First-principles data

Calculations on RbPbI2Br (space group P4/mmm, no. 123) (at p = 1 GPa) with PBE+D3 yield a reciprocal of the direction-averaged inverse hole effective mass of 0.085 m_0.